Relaxed structures from a DFT study of these cases:
- an O vacancy with added H near the interface of amorphous Al2O3 on amorphous SiO2
- an O vacancy near the interface of amorphous Al2O3 on amorphous SiO2

They can include metastable forms and reference structures, such as a clean host or a free molecule. Learned potentials proposed many of the starting structures, and made any amorphous part.

A periodic cell (Al52HO147Si35, charge +1), relaxed in r2SCAN:
235
Lattice="11 0 0 0 11 0 0 0 24.3453" pbc="T T T"
Al 5.428 0.963 0.119
O 4.427 2.38 0.066
Al 2.778 3.007 0.212
Si 8.832 5.165 0.246
H 7.715 8.499 0.203
O 4.277 8.737 0.208
Al 5.942 3.666 0.262
O 1.233 2.12 0.404
O 3.4 6.145 0.564
O 2.679 10.528 0.624
Al 1.148 0.399 0.813
Al 10.69 2.965 0.832
O 7.595 4.366 0.984
O 8.304 8.701 0.975
Al 9.869 7.815 1.062
O 9.56 1.75 1.221
O 9.361 6.134 1.529
O 2.038 8.156 1.566
Al 4.233 9.823 1.726
O 5.176 0.335 1.764
O 2.797 3.534 1.924
O 5.494 3.978 1.978
Al 2.703 6.592 2.056
O 0.076 3.875 2.353
O 10.63 8.546 2.445
Al 8.575 1.376 2.547
O 5.8 8.663 2.485
Al 7.508 9.227 2.505
O 0.812 10.994 2.543
O 7.561 10.944 2.744
Al 7.094 4.192 2.812
Al 1.362 9.262 2.814
Al 4.2 3.485 2.947
Al 10.044 5.204 2.872
O 7.147 2.342 3.108
Al 1.618 3.879 3.232
O 3.188 9.871 3.165
Al 5.963 0.95 3.292
O 1.712 5.708 3.282
O 3.857 6.864 3.426
O 8.653 4.446 3.628
Al 5.552 7.274 3.552
O 8.347 8.3 3.75
O 6.267 5.6 3.849
O 9.694 1.441 3.922
O 4.537 2.039 3.877
Al 0.414 0.983 3.951
O 1.649 2.261 4.121
Al 10.247 8.011 4.143
O 10.193 6.258 4.238
O 3.294 4.178 4.377
O 1.018 8.544 4.407
O 5.541 10.787 4.646
Al 2.983 5.955 4.75
Al 3.845 10.307 4.714
Al 3.217 2.317 5.124
Al 9.133 5.163 5.32
O 6.03 7.791 5.253
Al 9.33 2.394 5.361
O 10.671 3.514 5.379
O 0.298 10.929 5.409
Al 7.918 8.245 5.479
O 3.444 8.828 5.591
O 2.999 0.549 5.664
Al 6.226 5.85 5.651
O 9.809 8.481 5.889
O 7.961 10.042 5.878
O 8.213 3.615 5.991
O 7.922 6.429 5.977
Al 1.758 8.357 5.953
O 4.401 6.18 6.075
O 1.912 6.611 6.174
Al 6.446 10.856 6.219
Al 9.678 10.395 6.288
Al 1.568 0.148 6.616
O 9.466 1.22 6.636
Al 4.645 8.132 6.649
O 6.432 1.477 6.744
O 3.389 3.069 6.726
O 10.195 5.506 6.74
O 5.929 4.462 6.801
Al 10.86 3.933 7.049
Al 6.976 3.051 7.097
O 5.744 9.491 7.098
O 1.581 9.505 7.346
Al 4.253 4.594 7.359
O 1.188 1.474 7.681
O 1.408 4.243 7.725
Al 9.719 6.759 7.801
Al 1.746 5.949 7.884
O 10.018 10.442 8.066
Al 10.414 1.262 8.275
Al 2.399 2.824 8.284
O 9.994 3.058 8.341
O 3.425 5.821 8.427
O 3.908 8.608 8.351
O 0.365 6.921 8.531
O 8.681 8.042 8.466
O 8.627 5.623 8.811
O 7.229 3.298 8.89
Al 5.593 9.403 8.873
O 4.179 3.568 8.974
Al 2.4 9.306 8.96
Al 8.847 9.665 9.112
O 7.207 10.262 9.192
Al 8.865 3.946 9.374
Al 7.673 6.961 9.449
O 6.116 7.783 9.603
O 4.951 10.928 9.608
Al 5.736 3.582 9.843
O 2.359 10.788 9.92
O 1.831 2.681 9.955
O 10.759 0.961 10.109
Al 3.61 5.269 10.215
O 1.659 5.395 10.239
Al 0.634 6.841 10.318
O 1.865 8.157 10.278
Al 6.572 0.508 10.386
O 5.521 5.208 10.434
O 8.2 1.151 10.73
O 9.421 9.798 10.73
Al 1.5 1.161 10.791
O 9.747 4.067 10.884
Si 9.549 0.346 11.106
O 5.813 2.3 11.052
Al 3.953 10.75 11.062
O 7.7 6.685 11.164
O 3.941 6.813 11.16
O 10.232 7.187 11.196
Al 1.398 3.878 11.314
Al 5.787 6.878 11.261
Si 2.864 7.934 11.623
O 3.232 4.08 11.684
O 3.604 9.278 11.9
O 5.746 10.832 11.854
O 3.01 0.916 12.023
O 7.525 3.882 12.114
O 0.835 2.254 12.188
Si 8.982 6.998 12.174
Si 9.1 4.198 12.373
Si 6.365 2.874 12.532
O 10.02 0.543 12.637
O 0.819 4.843 12.678
O 1.871 7.284 12.697
O 5.96 7.687 12.816
O 9.164 5.654 13.048
O 8.536 8.188 13.155
Si 10.659 1.889 13.292
O 5.258 3.79 13.284
Si 3.65 3.97 13.274
Si 6.038 0.174 13.418
O 6.824 1.607 13.422
O 9.617 3.092 13.396
Si 1.578 5.919 13.576
Si 3.177 1.052 13.662
Si 7.038 8.357 13.806
O 3.046 2.635 13.98
O 3.035 5.275 14.021
O 4.606 0.455 14.104
O 6.839 9.966 14.067
O 2.091 0.173 14.454
O 0.031 1.597 14.824
O 0.659 6.427 14.776
O 7.033 7.712 15.282
Si 1.035 0.61 15.609
Si 0.015 6.532 16.237
O 0.309 10.346 16.253
O 9.835 5.441 16.457
O 10.377 7.994 16.52
O 1.794 1.402 16.771
Si 6.903 7.863 16.879
O 1.208 6.289 17.282
O 5.441 7.317 17.291
O 7.149 9.446 17.3
Si 10.732 9.326 17.362
O 7.85 6.764 17.591
O 8.22 1.209 17.66
O 1.68 3.767 17.767
Si 8.877 5.54 17.767
O 8.205 4.047 17.953
O 3.224 8.283 17.979
Si 1.861 2.223 18.14
O 9.485 9.98 18.136
Si 8.007 10.603 18.107
Si 1.921 5.269 18.29
O 3.493 5.659 18.28
Si 4.267 7.093 18.34
Si 8.069 2.564 18.616
O 0.752 8.968 18.554
O 3.306 1.994 18.84
O 9.808 6.061 18.995
Si 2.264 8.98 19.065
O 0.76 1.666 19.223
O 6.601 2.321 19.296
O 2.723 10.496 19.267
O 7.289 10.768 19.566
O 1.22 5.371 19.758
Si 3.364 0.801 19.936
O 9.144 2.552 19.857
O 4.78 7.232 19.888
Si 6.391 0.975 20.189
O 4.869 0.511 20.323
Si 10.759 5.857 20.286
O 2.445 8.137 20.439
Si 0.822 1.396 20.838
Si 3.816 7.623 21.137
O 2.406 1.215 21.202
Si 9.678 3.246 21.232
O 9.896 4.812 21.158
O 10.997 7.076 21.29
O 10.978 0.129 21.37
O 0.131 2.635 21.611
O 6.774 1.298 21.703
O 4.497 8.874 21.936
O 3.635 6.447 22.223
O 8.591 2.989 22.41
Si 7.031 6.657 22.436
O 9.917 9.072 22.409
Si 0.097 7.953 22.631
Si 10.213 10.62 22.719
Si 7.823 1.647 22.845
O 1.592 8.527 22.902
O 8.828 0.415 23.009
Si 5.32 9.058 23.3
O 2.724 4.22 23.356
O 6.569 8.014 23.391
Si 3.767 5.434 23.491
O 8.19 6.103 23.471
O 5.761 10.563 23.547
O 5.337 4.933 23.571
O 10.706 7.265 24.032
O 0.08 10.651 24.068
O 6.868 2.036 24.157
O 10.069 4.249 24.219
Al 2.469 8.865 24.311

A periodic cell (Al52HO147Si35, charge +1), relaxed in r2SCAN:
235
Lattice="11 0 0 0 11 0 0 0 24.3453" pbc="T T T"
Al 5.348 0.863 0.174
Al 2.617 2.959 0.155
O 1.105 2.077 0.33
Al 6.322 3.751 0.287
Si 9.032 5.205 0.321
O 4.287 8.754 0.262
O 4.163 2.117 0.493
O 2.588 10.562 0.496
O 3.419 6.104 0.556
Al 1.059 0.341 0.764
Al 10.575 2.882 0.876
O 7.808 4.32 1.063
H 6.404 6.708 1.065
Al 9.766 7.891 1.105
O 8.208 8.61 1.05
O 9.379 1.695 1.153
O 9.511 6.123 1.593
O 2.084 8.139 1.571
O 5.266 0.186 1.806
O 2.716 3.605 1.828
O 5.587 3.896 1.867
Al 4.393 9.623 1.882
Al 2.566 6.496 2.032
Al 4.239 2.874 2.211
O 10.977 3.619 2.434
O 10.665 8.505 2.485
Al 7.541 9.142 2.53
O 0.775 10.937 2.504
Al 8.566 1.304 2.591
O 5.754 8.575 2.627
Al 1.355 9.219 2.82
Al 7.149 4.159 2.92
Al 10.34 5.242 2.917
O 1.281 5.633 2.861
O 7.561 10.878 2.861
O 7.155 2.305 3.162
Al 1.594 3.815 3.213
O 3.202 9.849 3.174
Al 6.015 0.877 3.359
O 3.69 6.715 3.482
O 8.74 4.498 3.635
Al 5.423 7.157 3.637
O 4.481 2.021 3.718
Al 0.415 0.926 3.923
O 9.703 1.402 3.93
O 6.239 5.536 3.893
O 8.401 8.315 3.857
O 1.685 2.131 3.984
Al 10.255 8.001 4.193
O 10.23 6.272 4.327
O 2.864 4.218 4.491
O 1.024 8.556 4.458
Al 3.828 10.327 4.738
O 5.533 10.794 4.718
Al 3.179 2.409 5.028
Al 3.032 5.886 4.971
Al 9.148 5.176 5.311
O 6.003 7.736 5.303
Al 9.404 2.386 5.371
O 10.792 3.428 5.405
O 0.284 10.907 5.423
Al 7.906 8.221 5.542
O 2.992 0.584 5.64
O 3.48 8.825 5.612
Al 6.261 5.801 5.703
O 8.005 10.015 5.928
O 8.268 3.604 5.977
O 7.93 6.419 6.014
Al 1.788 8.363 5.993
O 4.437 6.1 6.114
O 9.832 8.357 6.062
O 1.949 6.63 6.26
Al 6.49 10.849 6.266
Al 9.699 10.41 6.357
Al 1.581 0.172 6.602
O 9.478 1.224 6.672
O 3.467 3.025 6.709
O 10.217 5.49 6.739
Al 4.675 8.155 6.699
O 6.495 1.467 6.775
O 5.991 4.428 6.846
Al 10.929 3.95 7.044
Al 7.062 3.033 7.121
O 5.804 9.475 7.138
Al 4.309 4.528 7.397
O 1.619 9.539 7.357
Al 9.779 6.923 7.611
O 1.216 1.476 7.693
O 1.486 4.242 7.717
Al 1.79 5.937 8.003
O 10.06 10.466 8.118
Al 10.45 1.293 8.302
Al 2.447 2.801 8.266
O 10.056 3.087 8.347
O 3.935 8.623 8.375
O 3.505 5.795 8.453
O 0.386 6.98 8.499
O 8.72 8.09 8.486
O 8.674 5.667 8.764
O 7.303 3.301 8.912
Al 5.64 9.407 8.913
O 4.24 3.521 8.984
Al 2.424 9.337 8.974
Al 8.886 9.688 9.162
O 7.244 10.28 9.239
Al 8.93 4.019 9.345
Al 7.747 6.974 9.44
O 6.162 7.777 9.597
O 4.984 10.934 9.627
Al 5.8 3.583 9.846
O 1.859 2.705 9.945
O 2.388 10.819 9.931
O 10.785 0.993 10.139
Al 3.665 5.277 10.228
O 1.661 5.443 10.171
Al 0.616 6.895 10.283
O 1.881 8.182 10.289
Al 6.601 0.527 10.421
O 5.553 5.202 10.452
Al 1.529 1.194 10.801
O 8.226 1.155 10.796
O 9.469 9.818 10.775
O 9.775 4.108 10.884
Si 9.586 0.367 11.145
O 5.852 2.308 11.064
Al 3.974 10.772 11.073
O 7.739 6.701 11.163
O 3.966 6.828 11.154
Al 5.825 6.886 11.243
O 10.264 7.23 11.233
Al 1.398 3.919 11.278
Si 2.891 7.95 11.625
O 3.231 4.114 11.675
O 3.635 9.293 11.894
O 5.756 10.858 11.881
O 3.025 0.93 12.042
O 7.548 3.902 12.135
O 0.865 2.303 12.19
Si 9.002 7.023 12.19
Si 9.123 4.227 12.372
Si 6.389 2.89 12.544
O 0.84 4.905 12.634
O 10.078 0.568 12.669
O 1.922 7.327 12.735
O 5.973 7.712 12.792
O 9.185 5.677 13.062
O 8.541 8.2 13.182
Si 10.699 1.932 13.3
O 5.265 3.804 13.272
Si 3.658 3.985 13.264
Si 6.048 0.197 13.444
O 9.649 3.127 13.396
O 6.834 1.63 13.454
Si 1.602 5.946 13.569
Si 3.191 1.068 13.68
Si 7.032 8.373 13.803
O 3.059 2.654 13.984
O 3.047 5.283 14.021
O 4.616 0.472 14.133
O 6.846 9.98 14.085
O 2.104 0.193 14.479
O 0.064 1.652 14.837
O 0.682 6.411 14.789
O 6.971 7.71 15.273
Si 1.029 0.624 15.616
Si 0.018 6.526 16.237
O 0.276 10.355 16.227
O 9.847 5.425 16.466
O 10.36 7.987 16.488
O 1.761 1.385 16.816
Si 6.873 7.859 16.869
O 1.198 6.309 17.311
O 5.42 7.329 17.337
Si 10.703 9.323 17.327
O 7.13 9.441 17.288
O 7.823 6.742 17.549
O 8.216 1.204 17.656
O 1.767 3.79 17.748
Si 8.866 5.54 17.757
O 8.212 4.039 17.971
O 3.243 8.386 18.03
O 9.462 9.97 18.117
Si 7.988 10.598 18.092
Si 1.859 2.246 18.153
Si 1.901 5.287 18.324
O 3.454 5.75 18.405
Si 4.255 7.17 18.403
O 0.716 8.949 18.52
Si 8.033 2.552 18.612
O 3.291 1.952 18.853
O 9.77 6.105 18.987
Si 2.196 8.978 19.099
O 6.529 2.304 19.218
O 0.738 1.765 19.255
O 2.569 10.491 19.446
O 7.25 10.768 19.545
O 1.126 5.287 19.761
O 9.043 2.512 19.913
Si 3.304 0.803 19.991
O 4.787 7.344 19.952
Si 6.326 0.969 20.131
O 4.819 0.46 20.306
Si 10.684 5.835 20.291
O 2.355 8.036 20.42
Si 0.789 1.485 20.869
O 9.734 4.824 21.123
O 2.38 1.325 21.248
Si 3.744 7.661 21.158
Si 9.591 3.256 21.257
O 10.991 6.994 21.334
O 10.947 0.223 21.401
O 6.689 1.37 21.634
O 0.08 2.726 21.625
O 4.229 8.976 21.995
O 3.706 6.426 22.221
O 9.936 9.079 22.261
O 8.536 2.979 22.476
Si 0.034 7.931 22.639
Si 10.136 10.609 22.681
Si 7.738 1.617 22.791
O 8.709 0.367 22.92
O 1.554 8.42 22.962
O 6.255 7.851 23.117
O 3.105 4.066 23.279
Si 5.207 9.084 23.265
Si 3.832 5.463 23.499
O 5.736 10.565 23.474
O 8.113 6.015 23.585
O 5.595 5.179 23.657
Si 6.653 6.572 23.981
O 10.534 7.287 24.021
O 6.689 2.058 24.071
O 10.92 10.61 24.075
O 10.194 4.24 24.203
Al 2.45 8.896 24.328

A periodic cell (Al52HO147Si35, charge -1), relaxed in r2SCAN:
235
Lattice="11 0 0 0 11 0 0 0 24.3453" pbc="T T T"
Al 2.372 8.356 0.037
Al 5.353 0.973 0.125
Si 7.177 7.339 0.072
Al 2.525 2.926 0.165
O 2.699 6.379 0.196
O 4.21 8.673 0.291
O 1.077 1.964 0.406
Si 8.934 5.205 0.356
O 4.101 2.166 0.494
O 2.381 10.27 0.596
Al 0.899 0.213 0.734
Al 5.896 5.331 0.717
Al 10.521 2.783 0.866
O 7.605 4.572 1.097
O 9.478 1.475 1.179
Al 9.861 7.772 1.204
O 8.123 8.301 1.178
O 9.64 6.046 1.601
H 4.811 6.369 1.575
Al 3.832 9.941 1.599
O 5.114 0.159 1.729
O 2.688 3.718 1.797
O 1.971 8.052 1.761
O 5.494 4.14 2.047
Al 2.388 6.356 2.01
Al 4.249 2.978 2.141
O 10.901 3.495 2.438
Al 8.493 1.211 2.536
O 0.606 10.864 2.492
O 10.536 8.516 2.601
Al 7.4 9.019 2.725
O 7.474 10.784 2.769
Al 7.122 4.113 2.904
O 1.147 5.51 2.902
O 5.776 8.406 2.886
Al 1.26 9.205 2.895
O 7.088 2.249 3.039
Al 10.316 5.14 2.964
Al 5.212 6.783 3.083
Al 5.92 0.838 3.229
Al 1.523 3.687 3.183
O 3.065 9.91 3.195
O 3.481 6.561 3.473
O 4.427 2.028 3.627
O 8.72 4.408 3.659
Al 0.304 0.89 3.895
O 1.66 1.988 3.89
O 9.569 1.333 3.963
O 6.283 5.628 3.966
O 8.362 8.36 4.048
O 10.163 6.247 4.33
Al 10.181 7.979 4.305
O 2.68 4.08 4.514
O 0.958 8.552 4.538
Al 3.843 10.304 4.696
O 5.531 10.837 4.681
Al 2.937 5.742 4.946
Al 3.149 2.349 4.983
Al 9.091 5.185 5.32
Al 9.382 2.351 5.399
O 10.854 3.275 5.43
O 0.227 10.909 5.449
O 2.987 0.551 5.625
O 3.528 8.826 5.645
Al 7.853 8.209 5.748
Al 6.188 5.923 5.78
O 4.365 5.701 5.921
O 8.341 3.631 6.038
O 7.977 6.387 6.021
Al 1.844 8.336 5.994
O 6.069 7.727 6.137
O 7.95 10.029 6.09
Al 6.484 0.023 6.218
O 1.942 6.608 6.248
O 9.805 8.339 6.175
Al 9.672 10.412 6.424
Al 1.571 0.16 6.577
O 9.454 1.221 6.743
O 6.529 1.651 6.652
O 3.52 2.953 6.718
O 10.249 5.461 6.73
Al 4.706 8.52 6.895
Al 10.959 3.923 7.02
O 6.096 4.588 7.067
Al 7.102 3.155 7.163
Al 4.333 4.532 7.326
O 5.593 9.983 7.27
O 1.653 9.528 7.368
Al 9.769 6.909 7.591
O 1.239 1.448 7.714
O 1.522 4.231 7.699
Al 1.809 5.936 7.956
Al 2.483 2.793 8.242
O 10.095 10.469 8.18
Al 10.474 1.303 8.321
O 10.11 3.103 8.38
O 3.529 5.859 8.405
O 0.393 6.962 8.495
O 8.728 8.111 8.53
O 3.972 8.747 8.536
O 8.673 5.687 8.77
O 7.357 3.274 8.978
O 4.251 3.604 9.017
Al 2.401 9.385 9.015
Al 5.685 9.603 9.007
Al 8.911 9.704 9.223
Al 8.968 4.044 9.347
O 7.299 10.385 9.341
Al 7.716 6.995 9.428
O 5.029 0.111 9.728
O 6.19 7.914 9.654
O 1.901 2.73 9.941
Al 5.833 3.643 9.851
O 2.399 10.853 9.982
O 10.803 1.03 10.177
Al 3.715 5.314 10.165
O 1.706 5.461 10.167
Al 0.631 6.894 10.259
O 1.873 8.206 10.316
O 5.612 5.279 10.44
Al 6.644 0.638 10.526
Al 1.551 1.239 10.809
O 9.502 9.861 10.836
O 9.762 4.159 10.904
O 8.266 1.218 10.952
O 5.894 2.395 11.124
Al 3.995 10.821 11.114
Si 9.629 0.407 11.209
O 7.762 6.753 11.167
O 3.982 6.856 11.157
O 10.303 7.267 11.24
Al 1.472 3.96 11.268
Al 5.841 6.966 11.257
Si 2.905 7.975 11.633
O 3.283 4.152 11.69
O 3.661 9.319 11.895
O 5.789 10.904 11.957
O 3.071 0.992 12.06
O 0.914 2.366 12.191
O 7.565 3.978 12.249
Si 9.029 7.078 12.182
Si 9.147 4.288 12.399
Si 6.41 2.954 12.614
O 0.875 4.952 12.611
O 10.171 0.611 12.722
O 1.967 7.375 12.787
O 5.999 7.748 12.835
O 9.227 5.745 13.074
O 8.565 8.256 13.181
Si 10.762 2.005 13.315
O 5.278 3.859 13.34
Si 3.672 4.021 13.285
O 9.7 3.187 13.411
Si 6.065 0.237 13.517
O 6.828 1.685 13.532
Si 1.614 5.979 13.579
Si 3.21 1.102 13.694
Si 7.069 8.407 13.841
O 3.077 2.685 14.009
O 3.048 5.307 14.051
O 4.619 0.497 14.194
O 6.86 10.011 14.156
O 2.086 0.193 14.402
O 0.665 6.392 14.797
O 0.147 1.763 14.856
O 7.06 7.723 15.306
Si 1.052 0.639 15.573
O 0.204 10.408 16.132
Si 10.987 6.526 16.24
O 10.357 8.006 16.44
O 9.806 5.447 16.503
O 1.892 1.306 16.754
Si 6.879 7.831 16.905
O 1.14 6.282 17.331
O 5.428 7.214 17.266
Si 10.686 9.363 17.253
O 7.069 9.415 17.352
O 8.16 1.19 17.621
O 7.846 6.76 17.638
O 1.661 3.718 17.651
Si 8.872 5.534 17.837
O 3.198 8.212 17.849
O 8.215 4.029 18.004
Si 1.873 2.191 18.088
O 9.436 9.968 18.054
Si 7.959 10.593 18.106
O 3.427 5.596 18.25
Si 1.855 5.197 18.272
Si 4.217 7.024 18.289
O 0.751 9.041 18.402
Si 8.03 2.523 18.619
O 3.293 2.01 18.848
Si 2.257 8.97 18.915
O 0.739 1.619 19.115
O 9.784 6.054 19.08
O 2.786 10.468 19.071
O 6.539 2.302 19.245
O 7.301 10.785 19.584
O 1.137 5.174 19.731
O 4.686 7.19 19.838
Si 3.355 0.739 19.862
O 9.077 2.405 19.869
O 4.854 0.436 20.244
Si 6.356 0.977 20.187
O 2.352 8.133 20.291
Si 10.716 5.683 20.367
Si 0.777 1.301 20.726
O 2.346 1.05 21.108
O 9.754 4.639 21.133
Si 3.651 7.521 21.065
O 10.844 0.072 21.156
Si 9.643 3.061 21.26
O 0.169 2.566 21.512
O 0.096 6.731 21.504
O 6.659 1.389 21.685
O 3.3 6.212 21.929
O 4.389 8.617 21.977
O 10.008 8.895 22.12
O 8.708 2.664 22.504
Si 10.097 10.457 22.48
Si 0.171 7.884 22.631
O 8.614 0.052 22.69
O 1.684 8.434 22.8
Si 7.754 1.404 22.864
O 2.453 4.074 23.261
Si 3.344 5.409 23.338
Si 5.105 9.149 23.303
O 5.074 10.732 23.331
O 6.583 8.487 23.416
O 4.859 5.035 23.724
O 8.405 6.4 23.718
O 10.901 10.613 23.844
O 6.943 1.589 24.236
O 10 4.131 24.243
O 10.845 7.545 24.178

A periodic cell (Al52HO147Si35, net moment 1 μB), relaxed in r2SCAN:
235
Lattice="11 0 0 0 11 0 0 0 24.3453" pbc="T T T"
Al 2.401 8.419 0.034
Al 5.35 1.038 0.108
Al 2.469 2.928 0.151
O 2.803 6.397 0.23
O 4.232 8.732 0.282
O 1.01 1.968 0.355
Si 8.866 5.256 0.394
O 4.046 2.168 0.483
O 2.392 10.316 0.582
Al 0.879 0.222 0.748
Al 5.824 5.067 0.735
Al 10.468 2.801 0.859
O 7.515 4.657 1.14
O 8.162 8.386 1.137
O 9.425 1.5 1.184
Al 9.91 7.8 1.221
H 5.329 6.45 1.473
O 9.546 6.097 1.639
Al 3.841 10.014 1.587
O 5.133 0.212 1.716
O 1.914 8.071 1.721
O 2.618 3.672 1.796
Al 2.338 6.378 1.985
O 5.417 4.039 2.097
Al 4.146 2.896 2.174
O 10.873 3.518 2.422
O 0.625 10.88 2.506
Al 8.487 1.238 2.571
O 10.539 8.546 2.622
Al 7.424 9.054 2.756
O 7.474 10.806 2.78
O 1.122 5.529 2.886
O 5.821 8.394 2.864
Al 1.272 9.221 2.908
Al 7.079 4.112 2.998
Al 10.28 5.151 2.967
O 7.077 2.261 3.089
Al 5.288 6.771 3.09
Al 1.48 3.692 3.201
O 3.088 9.9 3.179
Al 5.915 0.847 3.256
O 3.546 6.5 3.344
O 4.388 1.973 3.651
O 8.709 4.413 3.659
Al 0.299 0.881 3.922
O 1.632 2.001 3.912
O 9.573 1.343 3.977
O 6.293 5.584 3.973
O 8.375 8.353 4.047
O 10.166 6.248 4.335
Al 10.197 7.98 4.332
O 2.684 4.085 4.484
O 0.986 8.54 4.536
Al 3.843 10.3 4.703
O 5.536 10.815 4.68
Al 2.964 5.748 4.899
Al 3.125 2.345 5.004
Al 9.112 5.176 5.341
Al 9.38 2.356 5.42
O 10.832 3.319 5.417
O 0.227 10.892 5.455
O 2.972 0.538 5.622
O 3.54 8.81 5.634
Al 6.204 5.917 5.801
Al 7.867 8.204 5.759
O 4.382 5.698 5.881
O 8.331 3.635 6.038
O 7.981 6.381 6.009
Al 1.857 8.326 6.007
O 6.074 7.724 6.118
O 7.96 10.026 6.08
Al 6.492 0.017 6.222
O 1.962 6.593 6.218
O 9.816 8.339 6.175
Al 9.675 10.412 6.44
Al 1.567 0.148 6.595
O 6.536 1.653 6.62
O 3.517 2.954 6.704
O 10.261 5.47 6.742
O 9.466 1.222 6.75
Al 4.716 8.515 6.899
Al 10.97 3.929 7.029
O 6.092 4.585 7.064
Al 7.098 3.15 7.169
Al 4.329 4.534 7.314
O 5.605 9.975 7.269
O 1.661 9.517 7.371
Al 9.787 6.907 7.622
O 1.242 1.454 7.708
O 1.538 4.23 7.691
Al 1.824 5.934 7.953
O 10.105 10.469 8.187
Al 10.484 1.307 8.339
Al 2.498 2.793 8.253
O 10.112 3.107 8.377
O 3.548 5.863 8.383
O 0.417 6.971 8.49
O 8.736 8.114 8.529
O 3.977 8.746 8.53
O 8.682 5.69 8.769
O 7.356 3.275 8.974
O 4.249 3.595 8.998
Al 2.411 9.386 9.025
Al 5.696 9.604 9.012
Al 8.922 9.705 9.238
O 7.31 10.387 9.337
Al 8.969 4.043 9.353
Al 7.723 6.997 9.432
O 6.197 7.915 9.646
O 5.041 0.115 9.722
O 1.903 2.731 9.94
Al 5.828 3.64 9.85
O 2.409 10.862 9.973
O 1.725 5.464 10.145
O 10.814 1.032 10.183
Al 3.719 5.325 10.161
Al 0.646 6.895 10.265
O 1.881 8.21 10.321
O 5.611 5.28 10.425
Al 6.655 0.643 10.526
Al 1.563 1.242 10.819
O 9.51 9.866 10.849
O 8.278 1.225 10.944
O 9.773 4.161 10.901
O 5.899 2.396 11.122
Al 4.011 10.831 11.113
Si 9.638 0.414 11.219
O 7.763 6.752 11.167
O 3.988 6.862 11.151
O 10.3 7.268 11.221
Al 1.482 3.963 11.265
Al 5.846 6.966 11.256
Si 2.917 7.984 11.637
O 3.292 4.156 11.682
O 3.676 9.326 11.885
O 5.799 10.908 11.953
O 3.076 0.996 12.056
O 0.923 2.377 12.193
O 7.575 3.977 12.239
Si 9.034 7.081 12.18
Si 9.155 4.292 12.397
Si 6.419 2.957 12.613
O 0.884 4.976 12.589
O 10.18 0.622 12.729
O 1.979 7.387 12.791
O 6 7.753 12.829
O 9.237 5.75 13.07
O 8.567 8.256 13.179
Si 10.773 2.017 13.321
O 5.288 3.866 13.332
Si 3.682 4.023 13.28
O 9.711 3.197 13.415
Si 6.072 0.239 13.516
O 6.836 1.687 13.529
Si 1.625 5.987 13.573
Si 3.216 1.103 13.693
Si 7.07 8.408 13.838
O 3.087 2.687 14.004
O 3.055 5.308 14.043
O 4.625 0.497 14.189
O 6.866 10.012 14.155
O 2.089 0.193 14.394
O 0.677 6.393 14.793
O 0.166 1.778 14.861
O 7.05 7.719 15.301
Si 1.055 0.634 15.565
O 0.182 10.413 16.112
Si 10.996 6.511 16.235
O 9.798 5.446 16.476
O 10.386 7.995 16.459
O 1.905 1.272 16.76
Si 6.867 7.817 16.899
Si 10.685 9.371 17.245
O 1.137 6.229 17.33
O 5.419 7.188 17.267
O 7.05 9.4 17.356
O 8.157 1.174 17.61
O 7.841 6.751 17.631
O 1.608 3.66 17.708
Si 8.863 5.518 17.806
O 3.154 8.137 17.833
O 8.207 4.014 17.966
O 9.424 9.95 18.049
Si 1.85 2.128 18.11
Si 7.948 10.578 18.097
Si 1.847 5.151 18.281
O 3.426 5.54 18.258
Si 4.202 6.978 18.274
O 0.76 9.103 18.403
Si 8.031 2.516 18.592
O 3.263 1.988 18.893
Si 2.267 8.959 18.89
O 2.905 10.416 19.034
O 0.728 1.473 19.112
O 9.774 6.009 19.063
O 6.542 2.303 19.227
O 7.292 10.781 19.578
O 1.145 5.177 19.75
O 9.085 2.417 19.845
O 4.664 7.186 19.83
Si 3.367 0.697 19.874
Si 6.369 0.989 20.18
O 4.865 0.471 20.313
Si 10.709 5.671 20.348
O 2.327 8.155 20.297
Si 0.768 1.233 20.735
Si 3.633 7.542 21.041
O 2.325 0.923 21.116
Si 9.688 3.046 21.227
O 9.771 4.633 21.16
O 10.784 0.088 21.286
O 0.232 2.581 21.433
O 0.066 6.762 21.455
O 6.725 1.422 21.663
O 3.298 6.253 21.944
O 4.34 8.66 21.966
O 9.933 8.874 22.188
O 8.827 2.595 22.51
Si 0.114 7.849 22.635
Si 10.036 10.429 22.58
O 8.552 0.013 22.826
Si 7.772 1.425 22.875
O 1.61 8.425 22.858
O 2.472 4.111 23.278
Si 3.369 5.435 23.33
O 6.565 8.571 23.332
Si 5.067 9.227 23.261
O 5.066 10.802 23.308
O 4.916 5.065 23.658
O 8.24 6.385 23.713
O 10.832 10.505 23.966
O 10.733 7.381 24.139
O 6.911 1.716 24.206
O 9.9 4.168 24.28
Si 7.256 7.545 24.342
